Formula  Case  Method  Remark  Result
gas-phase reaction AlH2(CH2CHCH2) → AlH2 + CH2CHCH2  -  rev-vdW-DF2//PBE0-D3(BJ)  not checked against measurements  Δ$_{r}$H(298 K) 276.2 kJ/mol
gas-phase reaction TaBr5 → TaBr4 + Br  -  r2SCAN+rVV10//PBE0-D3(BJ)  not checked against measurements  Δ$_{r}$H(298 K) 289.2 kJ/mol
gas-phase reaction SiH2Cl2 → SiHCl2 + H  -  CCSD(T)//PBE0-D3(BJ)  not checked against measurements  Δ$_{r}$H(298 K) 385.7 kJ/mol
the gas-phase reaction VBr4 + NH3 → VBr3(NH2) + HBr  -  PBE0-D3(BJ)  not checked against measurements  ΔH$_{rxn}$ at 298 K 38.4 kJ/mol; reaction entropy at 298 K and 1 bar 21 J/(mol K)
gas-phase reaction WHBr3 → WBr2 + HBr  -  PBE0-D3(BJ)  not checked against measurements; a ground state's spin is unsure  ΔH$_{rxn}$ at 298 K 274.7 kJ/mol; reaction entropy at 298 K and 1 bar 150 J/(mol K)
gas-phase reaction Nb(N(CH3)2)5 → Nb(CH3NCH2)(N(CH3)2)3 + HN(CH3)2  -  rev-vdW-DF2//PBE0-D3(BJ)  not checked against measurements  Δ$_{r}$H(298 K) 78.1 kJ/mol
gas-phase reaction Si(CH3)3(OC(CH3)(CHC(CH3)(O))) → Si(CH3)3(OC(CH3)(CHCO)) + CH3  -  CCSD(T)//PBE0-D3(BJ)  -  Δ$_{r}$H(298 K) 348.9 kJ/mol
the gas-phase reaction Al(CH3CH(CH2)CH3)2(hfac) → Al(CH3CH(CH2)CH3)(CH3CHCH2)(hfac) + CH3  hfac: hexafluoroacetylacetonate  rev-vdW-DF2//PBE0-D3(BJ)  not checked against measurements  Δ$_{r}$H(298 K) 258.4 kJ/mol